DFT results

Within PET-OMAD-S (machine-learned potential), BaTiV2O8 (P-3m1) is found to have an elastic constant C44 of 27.65 GPa, a Poisson's ratio (Hill average) of 0.311, a longitudinal speed of sound in a polycrystal of 5.561 km/s, a transverse speed of sound in a polycrystal of 2.914 km/s and an elastic Debye temperature of 389.9 K. Within PET-OMAD-S (machine-learned potential), BaSb$_2$B$_2$O$_7$ (R32) is found to have an elastic constant C44 of 15.14 GPa, a Poisson's ratio (Hill average) of 0.397, a longitudinal speed of sound in a polycrystal of 4.462 km/s, a transverse speed of sound in a polycrystal of 1.847 km/s and an elastic Debye temperature of 259.9 K. MgRhPdZn (F$\bar{4}$3m) was studied in GGA-PBEsol, where its elastic constant C44 equals 90.39 GPa, its Drude plasma energy (mean over directions) equals 5.399 eV, its resistivity times mean free path, ρλ (mean over directions) equals 13.96 10⁻¹⁶ Ω m², its Poisson's ratio (Hill average) equals 0.301, its longitudinal speed of sound in a polycrystal equals 5.218 km/s and its transverse speed of sound in a polycrystal equals 2.783 km/s. Within GGA-PBEsol, Sr2GaO4 (I4/mmm) is found to have an elastic constant C44 of 34.39 GPa, a Poisson's ratio (Hill average) of 0.337, a longitudinal speed of sound in a polycrystal of 5.581 km/s, a transverse speed of sound in a polycrystal of 2.770 km/s and an elastic Debye temperature of 389.7 K. Within MACE-MPA-0 (machine-learned potential), KNaAl$_2$Si$_2$ (P4mm) is found to have an elastic constant C44 of 15.36 GPa, a Poisson's ratio (Hill average) of 0.276, a longitudinal speed of sound in a polycrystal of 5.306 km/s, a transverse speed of sound in a polycrystal of 2.952 km/s and an elastic Debye temperature of 344.6 K. zirconium orthogermanate (I4$_1$/a) was studied in r²SCAN, where its elastic constant C44 equals 79.96 GPa, its Poisson's ratio (Hill average) equals 0.313, its longitudinal speed of sound in a polycrystal equals 7.724 km/s, its transverse speed of sound in a polycrystal equals 4.031 km/s and its elastic Debye temperature equals 613.1 K. Within SevenNet-0 (machine-learned potential), Zr4MgSiC2 (P-6m2) is found to have an elastic constant C44 of 33.38 GPa, a Poisson's ratio (Hill average) of 0.337, a longitudinal speed of sound in a polycrystal of 5.430 km/s, a transverse speed of sound in a polycrystal of 2.692 km/s and an elastic Debye temperature of 344.5 K. Within PET-OMat-S (machine-learned potential), Ta$_2$VC$_3$ (P4/mmm) is found to have an elastic constant C44 of 154.0 GPa, a Poisson's ratio (Hill average) of 0.247, a longitudinal speed of sound in a polycrystal of 6.895 km/s, a transverse speed of sound in a polycrystal of 3.996 km/s and an elastic Debye temperature of 600.4 K. Rh$_3$Cu$_2$In (P4/mmm) was studied in PET-OMat-S (machine-learned potential), where its elastic constant C44 equals 92.39 GPa and its Poisson's ratio (Hill average) equals 0.353. Within PET-MAD-S 1.6 (machine-learned potential), Sc$_2$Al$_3$ (P4/m) is found to have an elastic constant C44 of 76.53 GPa, a Poisson's ratio (Hill average) of 0.206, a longitudinal speed of sound in a polycrystal of 7.134 km/s, a transverse speed of sound in a polycrystal of 4.340 km/s and an elastic Debye temperature of 537.9 K. MgNaAgSnS$_4$ (I$\bar{4}$) was studied in GGA-PBEsol, where its elastic constant C44 equals 15.22 GPa, its highest zone-centre vibration of the computed cell equals 344.3 cm⁻¹, its Poisson's ratio (Hill average) equals 0.385, its longitudinal speed of sound in a polycrystal equals 4.265 km/s, its transverse speed of sound in a polycrystal equals 1.845 km/s and its elastic Debye temperature equals 213.8 K. CaAg$_2$Se$_2$ (P$\bar{3}$m1) was studied in MACE-MPA-0 (machine-learned potential), where its elastic constant C44 equals 20.82 GPa, its Poisson's ratio (Hill average) equals 0.320, its longitudinal speed of sound in a polycrystal equals 3.632 km/s, its transverse speed of sound in a polycrystal equals 1.867 km/s and its elastic Debye temperature equals 216.8 K. Within SevenNet-l3i5+D3(BJ) (machine-learned potential), zinc silicon nitride (R3m) is found to have an elastic constant C44 of 70.03 GPa, a Poisson's ratio (Hill average) of 0.310, a longitudinal speed of sound in a polycrystal of 8.033 km/s, a transverse speed of sound in a polycrystal of 4.216 km/s and an elastic Debye temperature of 641.6 K. LiRuPdIn (F$\bar{4}$3m) was studied in HSE, where its elastic constant C44 equals 65.82 GPa, its Poisson's ratio (Hill average) equals 0.339, its longitudinal speed of sound in a polycrystal equals 4.611 km/s, its transverse speed of sound in a polycrystal equals 2.278 km/s and its elastic Debye temperature equals 308.4 K. BaAg$_2$S$_2$ (P$\bar{3}$m1) was studied in PET-OMAD-S (machine-learned potential), where its elastic constant C44 equals 10.96 GPa, its Poisson's ratio (Hill average) equals 0.359, its longitudinal speed of sound in a polycrystal equals 3.725 km/s, its transverse speed of sound in a polycrystal equals 1.745 km/s and its elastic Debye temperature equals 205.9 K. Hf$_2$PdCu$_2$ (I4/mmm) was studied in SevenNet-l3i5 (machine-learned potential), where its elastic constant C44 equals 39.25 GPa and its Poisson's ratio (Hill average) equals 0.408. ZrTiCu$_2$Si$_4$ (P4mm) was studied in PET-OMAD-S (machine-learned potential), where its elastic constant C44 equals 109.1 GPa, its Poisson's ratio (Hill average) equals 0.239, its longitudinal speed of sound in a polycrystal equals 6.580 km/s, its transverse speed of sound in a polycrystal equals 3.853 km/s and its elastic Debye temperature equals 525.1 K. CdPbAs$_2$ (I$\bar{4}$2d) was studied in GGA-PBEsol, where its elastic constant C44 equals 26.02 GPa, its Poisson's ratio (Hill average) equals 0.329, its longitudinal speed of sound in a polycrystal equals 3.352 km/s, its transverse speed of sound in a polycrystal equals 1.691 km/s and its elastic Debye temperature equals 182.8 K. Within MACE-MPA-0 (machine-learned potential), BaMgTl$_2$Cl$_6$ (R$\bar{3}$) is found to have an elastic constant C44 of 8.87 GPa, a Poisson's ratio (Hill average) of 0.319, a longitudinal speed of sound in a polycrystal of 2.700 km/s, a transverse speed of sound in a polycrystal of 1.391 km/s and an elastic Debye temperature of 145.7 K. Within MACE-MPA-0 (machine-learned potential), SrGaBS$_4$ (P4/nbm) is found to have an elastic constant C44 of 19.19 GPa, a Poisson's ratio (Hill average) of 0.265, a longitudinal speed of sound in a polycrystal of 4.730 km/s, a transverse speed of sound in a polycrystal of 2.673 km/s and an elastic Debye temperature of 313.4 K. WAl (Fd$\bar{3}$m) was studied in r²SCAN, where its elastic constant C44 equals 140.8 GPa and its Poisson's ratio (Hill average) equals 0.365. Within PET-OMat-S (machine-learned potential), MgZn$_2$WAs$_4$ (I$\bar{4}$2m) is found to have an elastic constant C44 of 18.59 GPa, a Poisson's ratio (Hill average) of 0.363, a longitudinal speed of sound in a polycrystal of 3.788 km/s, a transverse speed of sound in a polycrystal of 1.758 km/s and an elastic Debye temperature of 202.6 K. Mg$_6$Pd$_2$Zn (P$\bar{3}$m1) was studied in PET-MAD-S 1.6 (machine-learned potential), where its elastic constant C44 equals 18.00 GPa, its Poisson's ratio (Hill average) equals 0.324, its longitudinal speed of sound in a polycrystal equals 4.613 km/s, its transverse speed of sound in a polycrystal equals 2.355 km/s and its elastic Debye temperature equals 301.0 K. Rb$_3$TaSeTe$_3$ (R3m) was studied in GGA-PBEsol, where its elastic constant C44 equals 5.30 GPa. Within PET-OMAD-S+D3(BJ) (machine-learned potential), GaAl$_5$N$_6$ (P31m) is found to have an elastic constant C44 of 101.1 GPa, a Poisson's ratio (Hill average) of 0.260, a Vickers hardness (empirical estimate) of 17.14 GPa, a longitudinal speed of sound in a polycrystal of 9.565 km/s, a transverse speed of sound in a polycrystal of 5.444 km/s and an elastic Debye temperature of 824.6 K. In$_2$Al$_5$Sb$_7$ (R3m) was studied in MACE-MPA-0 (machine-learned potential), where its elastic constant C44 equals 18.73 GPa, its Poisson's ratio (Hill average) equals 0.300, its Vickers hardness (empirical estimate) equals 3.300 GPa, its longitudinal speed of sound in a polycrystal equals 4.089 km/s, its transverse speed of sound in a polycrystal equals 2.186 km/s and its elastic Debye temperature equals 230.1 K. Within PET-OMat-S (machine-learned potential), SrMgAu$_2$Si$_2$ (P$\bar{3}$m1) is found to have an elastic constant C44 of 25.50 GPa, a Poisson's ratio (Hill average) of 0.300, a longitudinal speed of sound in a polycrystal of 3.888 km/s, a transverse speed of sound in a polycrystal of 2.079 km/s and an elastic Debye temperature of 252.0 K. Within PET-OMat-S (machine-learned potential), TaAsP (P4/nmm) is found to have an elastic constant C44 of 68.92 GPa, a Poisson's ratio (Hill average) of 0.312, a longitudinal speed of sound in a polycrystal of 4.721 km/s, a transverse speed of sound in a polycrystal of 2.469 km/s and an elastic Debye temperature of 323.6 K. TaMoW6 (P4/mmm) was studied in GGA-PBEsol, where its elastic constant C44 equals 132.9 GPa, its Poisson's ratio (Hill average) equals 0.294, its longitudinal speed of sound in a polycrystal equals 5.253 km/s, its transverse speed of sound in a polycrystal equals 2.839 km/s and its elastic Debye temperature equals 375.6 K. Mg$_2$PtGaO$_6$ (R3) was studied in MACE-MPA-0 (machine-learned potential), where its elastic constant C44 equals 58.09 GPa, its Poisson's ratio (Hill average) equals 0.330, its longitudinal speed of sound in a polycrystal equals 6.043 km/s, its transverse speed of sound in a polycrystal equals 3.043 km/s and its elastic Debye temperature equals 463.1 K. Within PET-OMat-S (machine-learned potential), BaRu$_2$GeAs (I4mm) is found to have an elastic constant C44 of 38.15 GPa, a Poisson's ratio (Hill average) of 0.212, a longitudinal speed of sound in a polycrystal of 3.962 km/s, a transverse speed of sound in a polycrystal of 2.394 km/s and an elastic Debye temperature of 281.8 K. Within MACE-MPA-0 (machine-learned potential), TiNiCu$_2$ (P4/nmm) is found to have an elastic constant C44 of 57.58 GPa and a Poisson's ratio (Hill average) of 0.380.